Calculated properties

HSE06 on r2SCAN geometries gives an O atom (bonded to 3 In; 2.92 Å from the defect) (the higher in coupling of 2 such) at interstitial H (charge -1; as H on metal; nearest metals In at 1.8 Å, In at 2.6 Å, In at 2.7 Å, In at 3.0 Å and In at 3.1 Å) in a-In-Zn-O (cation ratio In:Zn = 5:1) (remark: such values missed their lab check; a learned potential made the glass; usually not the lowest form at this charge) an oxygen-17 quadrupolar coupling C_Q of 4.97 MHz.

r2SCAN on r2SCAN+rVV10 geometries gives the reaction Al-O + H2O → Al-OH + H-O of one molecule with one Al-O bond in vitreous Al3O3N (at one 1.77 Å bond picked for a low product, with the attacked Al bonded to 3 O and 1 N, and the leaving O to 3 Al at angles of 92° and 134° to the bond) (remark: the same calculation in r2SCAN+rVV10 missed its lab check on reaction energies; a learned potential made the glass; other bonds change too; the search is unsure in glasses with a metal; the molecule splits at another bond first) a product-state energy with the free molecule plus empty glass as the zero of energy (negative = more stable) of -0.79 eV.

DFT-PBEsol predicts that vacancy-compensated Mg-doped Hf0.5Zr0.5O2 (monoclinic, P21/c) with 6.25% Mg on cation sites and 3.12% vacancies on O sites (in-plane cell vectors of the polar phase's (111) plane scaled by 0% biaxial strain, own orientation of lowest energy, one special quasi-random Hf15Zr15Mg2O62 cell) (remark: not checked against measurements; the monoclinic phase is strongly distorted) has a shortest cell edge in the pseudocubic setting of 5.068 angstrom, an intermediate-length cell edge in the pseudocubic setting of 5.153 angstrom and a longest pseudocubic lattice constant of 5.341 angstrom.

DFT-HSE06 gives V_O with 2 N substituting for 2 adjacent O, near the amorphous HfO2/amorphous InGaZn4O7 interface (at a depth of 0.6 Å in amorphous InGaZn4O7 from interface 1) (remark: one site in one model) a spin-only total magnetic moment of the supercell, charge state +4 of 2 Bohr magnetons and a Hirshfeld spin on the main spin-bearing atom, N, q = +4 of 0.76 Bohr magnetons.

scalar-relativistic LDA predicts that an isolated system of one neutral vanadium atom and one neutral bismuth atom (lowest state found, referenced to the free atoms) (remark: not checked against measurements) has a pair potential V(r) at r = 0.3 Å of 10584.6 eV, a pair potential V(r) at r = 0.35 Å of 7047.9 eV, a pair potential V(r) at r = 0.4 Å of 4819.0 eV, a pair potential V(r) at r = 0.45 Å of 3413.0 eV, a pair potential V(r) at r = 0.5 Å of 2487.1 eV and a pair potential V(r) at r = 0.6 Å of 1372.5 eV.

DFT-HSE06 gives a near-interface C dangling bond (top-layer C_Si, three C–C back bonds) in model 4 of polar-face 4H-SiC/SiO2 (0.9 Å into the 4H-SiC from interface 1, the Si face, (0001), of 4H-SiC against SiO2, total charge 0, reaction: C-H + H2O → C-OH + H2) (remark: one path at one site in one model; the products have a lower arrangement; not checked against measurements) a relative energy of the final state (zero = neutral passivated site alone + H2O gas) of 3.22 eV.

DFT-PBEsol gives the band of the wag of SiH2 bonded to Ge and Si (one mode per cell) at the reacting site after the step Si2H6(g) → Si2H5* + H* (at two bonded surface atoms (bare Ge and bare Ge)) on otherwise hydrogen-terminated Ge(110) surface (in-plane cell area of 1.4 nm²) (remark: the product may have lower forms) a harmonic frequency of 666 cm^-1.

scalar-relativistic r2SCAN gives an isolated system of one neutral zinc atom and one neutral gold atom (lowest-energy electronic state found) a gap from the lowest to the next electron configuration found with the atoms 0.45 Å apart of 0.23 eV, a gap from the lowest to the next electron configuration found with the atoms 0.9 Å apart of 0.80 eV, a gap from the lowest to the next electron configuration found with the atoms 1 Å apart of 0.72 eV, a gap from the lowest to the next electron configuration found with the atoms 1.1 Å apart of 0.49 eV and a gap from the lowest to the next electron configuration found with the atoms 1.2 Å apart of 0.63 eV.